Simulation summary

substrate-free ZrO2 film with a thickness of 6 cation layers, cut parallel to the (001) plane of the polar Pca21 crystal, polar c axis, 1×2 supercell, 3 F⁻ adsorbed on the positive surface and as many O replaced by F on the negative surface per 53 Å² cell
functional: HSE06 on r²SCAN+rVV10 geometries
remark: not checked against measurements; includes the effect of the field from its faces' net charge
surface excess energy per unit area, averaged over the top and bottom surfaces and referenced to the crystal and free HF and H2O at 0 K: 0.378 J/m^2
E_rel w.r.t. bulk monoclinic P21/c, HF(g) and H2O(g) at 0 K: 167.6 meV per cation

a free-standing (001) film of 6 cation layers cut from polar orthorhombic (Pca21) Hf0.5Zr0.5O2, polar axis c, Hf and Zr in alternate planes, with 3 H2O taken up on each face per 26 Å² cell, faces named by its polarization as cut
functional: one-shot HSE06 on r²SCAN+rVV10 orbitals and geometries
remark: not checked against measurements; the film left that phase as it relaxed, and what it became depends on the search
surface excess energy per unit area relative to the parent crystal and gaseous H2O at 0 K, averaged over both sides: -0.147 J/m^2
relative energy ΔE taking the bulk m-phase (P21/c) and isolated H2O at 0 K as zero: 26.3 meV per cation